First-principles data

gaseous SiH2(thf) (name: dihydrido(tetrahydrofuran)silicon) was studied in ωB97M-V//ωB97X-D3(BJ), where its Si 3p character of the excess-electron orbital in the fragmented anion equals 98 % and its RMS orbital radius r_rms of the additional electron in the fragmented negative ion equals 2.0 Å.